Q: What does r²SCAN give for the (11-20) face of Co12Y2P7 (P-6, #174) (CoP-terminated, with P beneath)?
A: The electron work function is 4.6 eV.

Q: What does r²SCAN give for the (10-10) surface of NdPt2B (P6222) (ending in half a plane of Pt over Pt)?
A: The electron work function is 4.0 eV.

Q: What does r²SCAN give for the (110) face of orthorhombic perovskite NbEuO3 (terminated by a half layer of Nb, with O beneath)?
A: The electron work function is 2.4 eV.

Task: estimate the r²SCAN result for the (10-11) face of GaNbHfC (P-3m1, #164) (Hf-terminated, with C beneath).
Answer: electron work function 3.7 eV

Task: estimate the r²SCAN result for the (110) surface of C15 LaRh2 (Fd-3m) (ending in Rh over LaRh).
Answer: electron work function 3.8 eV

Task: estimate the r²SCAN result for the (10-1) face of RhNb (P2/m, #10) (Rh-terminated, with Nb beneath).
Answer: electron work function 4.3 eV

Q: What does r²SCAN give for the (210) face of rock-salt HgSe (Fm-3m, #225) (HgSe-terminated, with HgSe beneath)?
A: The electron work function is 5.1 eV.

Task: estimate the r²SCAN result for the (110) surface of CuAl2-type Ta2Ni (I4/mcm) (ending in Ta over 2 Ni).
Answer: electron work function 3.9 eV